{"compound": "BaCu2AlSe4", "space_group": "I222, #23", "method": "r²SCAN+rVV10", "magnitude of the Cu quadrupole coupling constant [MHz]": 15.1, "highest-frequency Cu NQR line [MHz]": 8.12, "principal EFG component V_zz at the Al site [×10²¹ V/m²]": 0.14, "η_Q(Al)": 0.52, "magnitude of the Al quadrupole coupling constant [MHz]": 0.493, "highest-frequency Al NQR line [MHz]": 0.141}
{"compound": "K4Pd(PO4)2", "space_group": "C2/m", "method": "r²SCAN", "O 2p orbital occupancy per atom": 5.0, "occupied O 2p band centre relative to the VBM [eV]": -3.14}